Computed values

We ran r2SCAN meta-GGA on dichromium carbide (Fddd, no. 70) (-4.5% biaxial strain in the (001) plane, other dimensions held) and found that its theoretical bandgap energy is 0.00 eV.
When MgLa4Ag2Zn (R-3m) is calculated with vdW-DF2, the mean atomic volume is 30.8 Å3/atom.
When BaMnO2 (P3_121, no. 152) is calculated with SevenNet-0 (machine-learned potential), the mean atomic volume is 18.6 Å3/atom.
When MoPt2-type VPt2 is calculated with PBEsol+DMFT, the max. long-lived d moment (PM state) is 0.288 μ_B, the largest instantaneous d-electron local moment is 1.903 μ_B and the quasiparticle mass enhancement is 1.262.
When Cd3S2Te (Cc, no. 9) is calculated with HSE06 hybrid DFT, the energy relative to the Imm2 ordering is -1.504 meV per atom.
We ran r2SCAN meta-GGA on CsCl-type RuGa (+0.75% biaxial strain in the (001) plane) and found that its ρ is 10.43 g/cm^3, its average nearest-neighbor distance ⟨dNN⟩ is 2.604 angstrom, its shortest Ga nearest-neighbour distance is 2.604 angstrom, its longest Ga–neighbour distance in the first coordination sphere is 2.604 angstrom and its out-of-plane strain ε⊥ for the (001) orientation is -0.773 %.
We ran PBEsol+SOC on Ti2Ag3 (I4/mmm) and found that its density of states N(E) averaged over approximately EF ± 0.2 eV is 0.979 states/eV per atom, its largest local spin magnetic moment μ_spin is 0.590 μ_B and its highest atom-resolved orbital moment mL in absolute value is 0.004 μ_B.
When Cs2PbCl2At2 (I4/mmm) is calculated with GGA-PBEsol, the mean atomic volume is 43.6 Å3/atom.
We ran PBEsol+D3(BJ) on HgGaBr4 (P-1) (+3% biaxial strain in the (001) plane) and found that its theoretical bandgap energy is 2.40 eV.
We ran PET-OMAD-S (machine-learned potential) on Sc4CoRu3C8 (I-42m, no. 121) (at 6 GPa) and found that its mean atomic volume is 10.7 Å3/atom.
We ran DFT-LDA on Sn3Si5C8 (P3m1, no. 156) (at 0.5 GPa) and found that its theoretical bandgap energy is 0.00 eV.
We ran vdW-DF2 on C20H14N4 (P-1, no. 2) (at 3 GPa) and found that its hole eff. mass (directional harmonic avg.) is 1.668 m_0.
We ran GGA-PBEsol on NaHTe (P2_1/m, no. 11) and found that its Debye temperature from elastic constants is 134.1 K.
We ran GGA-PBEsol on HfSeBr2 (R3m) (remark: doubtful: it relaxed to a cell whose proportions differ from the given one's by over 8%) and found that its static dielectric constant ε0 is 11.6.
When Mn2Ir (Fd-3m, no. 227) is calculated with MACE-MPA-0 (machine-learned potential), the mean atomic volume is 12.4 Å3/atom.
When Ag4CuAl3 (P2/m, no. 10) is calculated with GGA-PBEsol, the density of states N(E) averaged over approximately EF ± 0.2 eV is 0.252 states/eV per atom.
We ran r2SCAN meta-GGA on Fe5Ge2Si (Fmmm, no. 69) (remark: not the ground state) and found that its density of states N(E) averaged over approximately EF ± 0.4 eV is 0.499 states/eV per atom and its largest local spin magnetic moment μ_spin is 3.069 μ_B.
When TiNiGe (P4/nmm) is calculated with r2SCAN meta-GGA, the enthalpy of formation is -0.66 eV/atom.
When Ru4PtGa5 (P4/mmm, no. 123) is calculated with GGA-PBEsol, the elastic stiffness constant C33 is 324.3 GPa, the elastic stiffness constant C44 is 92.15 GPa, the Poisson's ratio (Hill) is 0.334, the longitudinal wave velocity of the polycrystalline aggregate is 5.338 km s⁻¹, the transverse sound velocity vt of the polycrystalline aggregate is 2.663 km s⁻¹ and the Debye temperature from elastic constants is 372.9 K.
When Zr8CuNiGa2 (P422, no. 89) is calculated with GGA-PBEsol (remark: doubtful: the cell is unstable against strain in DFT), the elastic stiffness constant C11 is 163.8 GPa, the elastic stiffness constant C12 is 108.8 GPa, the elastic stiffness constant C13 is 93.43 GPa, the elastic stiffness constant C33 is 147.9 GPa and the elastic stiffness constant C44 is 31.87 GPa.
When NaAlS2 (P-3m1, no. 164) is calculated with DFT-LDA, the elastic stiffness constant C13 is 25.05 GPa, the elastic stiffness constant C33 is 124.4 GPa, the elastic stiffness constant C44 is 32.33 GPa, the Poisson's ratio (Hill) is 0.240, the longitudinal wave velocity of the polycrystalline aggregate is 6.745 km s⁻¹ and the transverse sound velocity vt of the polycrystalline aggregate is 3.945 km s⁻¹.
When a 2D sheet of Hf4Se3Te5 (+1.5% biaxial strain in its plane) is calculated with GGA-PBEsol, the E_vac − E_VBM is 4.82 eV.
We ran PBEsol+SOC on Sr2CoGe (R3m, no. 160) (+1% uniaxial strain along [0001]) and found that its mean atomic volume is 30.0 Å3/atom.
When Cu2Ni3Sn2 (C2/m) (+1.5% biaxial strain in the (001) plane, other dimensions held) is calculated with r2SCAN meta-GGA, the average nearest-neighbor distance ⟨dNN⟩ is 2.453 angstrom, the shortest Sn nearest-neighbour distance is 2.524 angstrom and the longest Sn–neighbour distance in the first coordination sphere is 2.610 angstrom.